Simulation summary

[r2SCAN meta-GGA] Pd4S (tetrapalladium sulfide) (space group P-42_1c, No. 114), (001)-oriented surface, 8.3 Å thin film: work function = 4.70 eV